Computed values

Ti2MoFe6 (P3m1); r2SCAN meta-GGA; largest atomic moment 2.66 μB; magnetisation 1.22 T; size of the spin polarisation at Fermi level 4 %
Ga3ZrO6 (P2_1/c); r2SCAN meta-GGA; volume 11.1 Å³ per atom
Ni2O (Pn-3m); r2SCAN+U; volume 11.8 Å³ per atom
LuRu2Sb (Fm-3m); r2SCAN meta-GGA; density 12.26 g/cm³; cohesive energy 5.40 eV/atom; states at Fermi level 0.051 per eV per atom
AgGeBr3 (P1); r2SCAN+rVV10; calculated band gap 2.41 eV
ScSnF7 (Imma); r2SCAN meta-GGA; net magnetic moment 0.00 μB per atom
VCu2Bi (P42/mmc); r2SCAN+rVV10; largest atomic moment 2.22 μB; magnetisation 0.00 T; size of the spin polarisation at Fermi level 0.00 %; lead of parallel spins over the best other order -277 meV per magnetic atom
WNiRu (P-6m2); r2SCAN meta-GGA; formation energy -0.06 eV per atom